Formula	Case	Theory	Remark	Reaction energy (each species adsorbed separately) [eV]
O2(a) → 2 O(a) over Cu(111)	-	RPBE//rev-vdW-DF2	not checked against measurements	-2.35
loss of one H atom from adsorbed SiH4 to the Mo(110) surface, leaving SiH3* and H*, at an oxygen precoverage of 8.0 atoms per nm²	slab area 1.12 × 10⁻¹⁴ cm² per cell	r2SCAN+rVV10//rev-vdW-DF2	not checked against measurements; the layer rearranges into a higher form than its reference, and a lower one may exist; an adsorbed state may be short-lived; it may split as it lands	0.29
*CH3C(CH)C(CH2)CH3 → *CH3C(C)C(CH2)CH3 + *H over Ru(10-15)	-	optB88-vdW//rev-vdW-DF2	not checked against measurements	-0.77
reaction Ni(tmeda)Cl2* → Ni(CH3N(CH2)CH2CH2N(CH3)CH3)Cl2* + H* on Al/Ni-terminated NiAl(110)	tmeda: tetramethylethylenediamine	r2SCAN+rVV10//rev-vdW-DF2	this method puts whole depositions too far uphill; may be bound too weakly, as this method favours another spin	-0.09